Computed values

[transition-state theory on rev-vdW-DF2//r²SCAN+rVV10] α-cristobalite SiO2(101) with a surface NH2 density of 4.9 nm⁻², etch step (*O)3SiF + HF(g) + H2O(g) → (*O)2SiF2 + *OH + H2O(g) (HF breaking the Si-O back bond, with H2O as the proton's relay), simulation cell of 1.63 nm² (remark: r2SCAN+rVV10 missed its lab check on barriers; a proton is already shared or passed in the adsorbed state; other bonds change too; the surface is metastable, as it has a lower form): log10 of the rate constant in s⁻¹ for reaction from the adsorbed state at 25 °C = -9.9, log10 of the rate constant in s⁻¹ for reaction from the adsorbed state at 250 °C = -0.4, log10 of the rate constant in s⁻¹ for reaction from the adsorbed state at 600 °C = 4.7